First-principles data

Crystal & Space group & System & Theory & Remark & Result \\
\hline
CuGaW2O6 & R3 & -0.8% biaxial strain in the (0001) plane & PBEsol & - & mean atomic volume 10.3 A^3/atom \\
CsIrS2 & P63/mmc & - & SOGGA11 & - & lowest ω$_{opt}$(Γ) (< 0 if imaginary) 32.77 1/cm; one-third of the trace of the high-frequency dielectric tensor 9.308; orientationally averaged refractive index in the long-wavelength limit 3.051 \\
cubic Mg$_{2}$Ta$_{2}$O$_{7}$ & Fd$\bar{3}$m & - & SevenNet-l3i5 (machine-learned potential) & - & lowest ω$_{opt}$(Γ) (< 0 if imaginary) -119.8 1/cm \\
trigonal CsInW$_{2}$O$_{8}$ & P$\bar{3}$m1 & ε$_{biax}$ = -3% in the (10$\bar{1}$0) plane & PBEsol & without LO-TO splitting & highest phonon wavenumber at q = 0 (without LO–TO splitting) 1008 1/cm \\
cubic MnPd$_{2}$Sn & Fm$\bar{3}$m & - & r2SCAN+rVV10 & - & E$_{form}$ -0.57 eV atom⁻¹ \\
TiZr2Si2 & P4/mbm & - & BLYP & - & E$_{form}$ -0.67 eV atom⁻¹ \\
Hg4S3Te & Amm2 & - & HISS & - & mean atomic volume 27.6 A^3/atom \\
rhombohedral LiLuSiCO$_{6}$ & R3 & - & SevenNet-0 (machine-learned potential) & - & E$_{form}$ -2.42 eV atom⁻¹ \\
Zr3NbPd2 & P4/mmm & - & PBEsol & - & ρλ figure of merit for basal-plane transport 7.895 10⁻¹⁶ Ω m²; out-of-plane (c-axis) ρλ product 12.04 10⁻¹⁶ Ω m²; Poisson's ratio (Hill) 0.397; v$_{L}$ (polycrystal) 4.617 km s⁻¹; transverse elastic wave velocity in the polycrystal 1.907 km s⁻¹; Debye temperature (elastic) 243.0 K \\
tetragonal ordered K$_{1.5}$Na$_{0.5}$Se & P$\bar{4}$m2 & - & MGGAC & - & electron effective mass m* 0.36 m₀ \\
monoclinic SrNbP$_{2}$O$_{8}$ & C2/m & - & SevenNet-0 (machine-learned potential) & - & G$_{Hill}$ 30.40 GPa; Young's modulus E in the Hill approximation 77.12 GPa; Poisson's ratio (Hill) 0.269; v$_{L}$ (polycrystal) 5.147 km s⁻¹; transverse elastic wave velocity in the polycrystal 2.895 km s⁻¹; Debye temperature (elastic) 396.6 K \\
rhombohedral CGe$_{2}$Si$_{5}$ & R3m & - & GFN1-xTB (tight binding) & - & mean atomic volume 19.7 A^3/atom \\